| compound | symmetry | system | functional | volume [Å³/atom] |
|---|---|---|---|---|
| Sc$_{2}$ZnSi | #123 | under 1.5 GPa | LDA | 16.7 |